Computed values

Q: What does SCAN give for ScInGa2N4 in P4/mmm?
A: The density of electronic states g(E) within roughly 0.2 eV on either side of the Fermi level is 0.067 states/eV per atom.

Task: estimate the GGA-PBEsol result for IrCo$_{5}$Ni$_{4}$ in No. 156 (at 5 GPa).
Answer: density of electronic states g(E) within roughly 0.2 eV on either side of the Fermi level 1.150 states/eV per atom, spin polarisation in the vicinity of the Fermi level -48.25 % and maximum site-projected spin moment 1.667 μB

Task: estimate the rev-vdW-DF2 result for HfZrTiTe6 in Cm (-1% uniaxial strain along [010]).
Answer: density of electronic states g(E) within roughly 0.2 eV on either side of the Fermi level 0.368 states/eV per atom, strain energy 0.678 meV/atom and σ$_{uniaxial}$ (tensile > 0) -0.688 GPa

Task: estimate the HSE06 hybrid DFT result for CaFeIrGe$_{2}$ in No. 119 (+1.5% biaxial strain in the (100) plane, other dimensions held).
Answer: density of electronic states g(E) within roughly 0.2 eV on either side of the Fermi level 0.292 states/eV per atom, spin polarisation in the vicinity of the Fermi level 17.89 % and maximum site-projected spin moment 3.233 μB